DFT results

the gas-phase dissociative electron attachment e⁻ + Ru(allyl)Br(CO) → Ru(allyl)Br⁻ + CO was studied in ωB97M-V//ωB97X-D3(BJ) (remark: not checked against measurements; far from the other functionals), where its thermochemical threshold E_th(0 K) equals -0.03 eV. An In atom (bonded to 6 O; 3.13 Å from the defect) at interstitial H (charge -1; as H on metal; nearest metals Zn at 1.6 Å, In at 2.1 Å, In at 2.9 Å, In at 3.0 Å and In at 3.1 Å) in amorphous InGaZnO_x (In/Ga/Zn molar ratio 4/2/3) was studied in LAK on r²SCAN geometries (remark: such values missed their lab check, which had only other elements; a learned potential made the glass; usually not the lowest form at this charge), where its nuclear quadrupole interaction constant C_Q(¹¹⁵In) equals 141 MHz.